DFT results

Formula; Space group; System; Functional; Remark; Result
RuRh2Co; P4/mmm; (110) surface, 7.5 Å film; GGA-PBEsol; -; "nearest-neighbor distance averaged over all atoms 2.490 Å; film thickness t from the outermost nuclear positions 5.527 Å; shortest nearest-neighbor distance 2.477 Å"
PbCO2Cl; C2/m; (110) surface, 4.1 Å film; LDA; doubtful: it includes the strain energy of another functional's geometry; surface energy γ 0.22 J/m^2
ordered InP0.125As0.875; Pm; -; r²SCAN; -; "lattice constant a 7.448 Å; cell length b 4.303 Å; c-axis length 14.26 Å"
Pt5NiAl9; P3m1; neutral Al vacancy (site 4 of 9), 45-atom cell, from the pure elements; PET-OMAD-S (machine-learned potential); -; E_f 2.21 eV